DFT results

Formula & Space group & Case & Method & Result & measured \\
\hline
B₂CrO₆Zn & R3̄ & temperature: 300 & DFT-HSE06 & relative weight of the four-phonon channel in the scattering of phonons that carry heat, from HSE06-based Boltzmann transport at room temperature 8.7 %; HSE06 BTE mean free path Λ_50 at 50% thermal conductivity accumulation at room temperature 13.9 nm; κ_L enhancement of the isotopically pure crystal over natural abundance at room temperature in HSE06 2.0 % & - \\
O₇Sc₇Y & F4̄3m & - & DFT-r2SCAN & calculated band gap 0.00 eV & - \\
Sn5TeS4 & Cmc21 & temperature: 300 & Boltzmann equation in r²SCAN+rVV10 & orientation-averaged phonon thermal conductivity at room temperature from r²SCAN Boltzmann transport calculations 1.32 W/m-K; lowest principal lattice thermal conductivity at room temperature from the phonon Boltzmann equation with r2SCAN force constants 0.78 W/m-K; κ_L,max/κ_L,min at room temperature (r2SCAN, BTE) 2.44; mean relative phonon linewidth at room temperature (BTE, r2SCAN) 2.35 %; r2SCAN BTE coherent share of κ_lat at room temperature 14.31 % & - \\
Se₃SiY₄ & R3̄m & spin-orbit: if heavy & DFT-r2SCAN & electrical resistivity of a square nanowire 8 nm wide at room temperature (r2SCAN, with any SOC correction) 60.8 micro-ohm cm & - \\
cubic perovskite BaMoO3 & Pm-3m & - & r²SCAN+rVV10 & formation energy -2.72 eV/atom & formation enthalpy -1234 kJ/mol, or -2.558 eV/atom \\
KBaAu4 & P6/mmm & - & DFT-r2SCAN & electrical resistivity due to phonon scattering at room temperature in the direction of highest conductivity, calculated with r²SCAN 14.79 micro-ohm cm; r2SCAN electrical resistivity anisotropy ratio (max/min) 3.73; ρ_ph(77 K) from Ziman's formula with r2SCAN 4.49 micro-ohm cm; temperature coefficient of the phonon-limited resistivity at room temperature in r2SCAN 0.339 % per K; Drude momentum relaxation time at room temperature calculated with r²SCAN 14.6 fs; ħω_p (r²SCAN) 4.14 eV & - \\
Dy₉H₁₁S₈ & R3̄m & - & r²SCAN+rVV10 & formation energy -1.63 eV/atom & - \\
KZrS2 & R-3m & (0001) surface & DFT-r2SCAN & vacuum work function 2.19 eV & - \\